barium manganese indium selenide (Ba2MnInSe5) (space group Cmc2_1) was studied in r²SCAN+rVV10, where its bulk elastic modulus equals 40 GPa.
the Y-Pt-Al compound Y3Pt3Al8 (space group C2/m) was studied in DFT-r2SCAN, where its bulk elastic modulus equals 115 GPa.
the Pd-Zn compound Pd3Zn4 (space group R-3m) was studied in DFT-r2SCAN, where its bulk elastic modulus equals 127 GPa.
Within DFT-r2SCAN, titanium aluminum boride (Ti2AlB6) (space group P6/mmm) is found to have a bulk elastic modulus of 243 GPa.
Within DFT-r2SCAN, the Ca-Ir-Pt-Sn compound Ca2IrPtSn4 (space group Amm2) is found to have a bulk elastic modulus of 76 GPa.
Within DFT-r2SCAN, copper indium sulfide (Cu2InS3) (space group Fdd2) is found to have a bulk elastic modulus of 78 GPa.
C10H15ClN4O2S (space group P-1) was studied in r²SCAN+rVV10, where its bulk elastic modulus equals 14 GPa.
Within DFT-r2SCAN, gold iridium selenide (AuIrSe4) (space group P2/m) is found to have a bulk elastic modulus of 54 GPa.